Simulation summary

Al2O3 (amorphous, 7.2 surface OH per nm²), intact adsorbed HfCl4, coverage = 0.90/nm2
functional: r2SCAN on r2SCAN+rVV10 geometries
remark: one small patch, and a learned potential made the glass; the surface is metastable, as it has a lower form; a bond of the surface opens
vacuum level with the adsorbate relative to that of the adsorbate-free surface: 1.36 eV

gas-phase reaction MoH2Cp2 + SiH3OSiOSiH3 → MoH(SiH(OSiH3)2)Cp2, second reactant: a molecular model of a twofold Si, which is a silylene; surface modeled: silica
functional: ωB97M-V//ωB97X-D3(BJ)
remark: not checked against measurements
ΔH_rxn at 298 K: -187.9 kJ/mol
ΔG of reaction at 100 °C and 1 bar: -113.7 kJ/mol
ΔG of reaction at 200 °C and 1 bar: -93.4 kJ/mol
ΔG of reaction at 300 °C and 1 bar: -73.2 kJ/mol
ΔG of reaction at 400 °C and 1 bar: -53.2 kJ/mol

bare W(110) surface, reaction BuPO3H2 → C4H10O3P* + H* (by C-H scission; BuPO3H2 = butylphosphonic acid), lateral cell area: 1.13 nm²
functional: rev-vdW-DF2//r2SCAN+rVV10
remark: r2SCAN+rVV10 missed its lab check on barriers
activation barrier from the adsorbed state: 0.75 eV
ΔETS (vs. separated reactants): -0.99 eV

Si(110), with one H on each top Si atom, after adsorbing 4.8 H per nm², 1.25 nm² cell
functional: r2SCAN+rVV10
remark: a rebuilt layer, which a real surface needn't reach; from a provisional projection
mean ICOHP of the intact Si–Si back bonds before modification, for surface Si bonded to 1 H of the added atoms: -5.54 eV
avg. ICOHP (Si–Si back bonds, intact), after modification, surface Si bound to 1 added H: -5.58 eV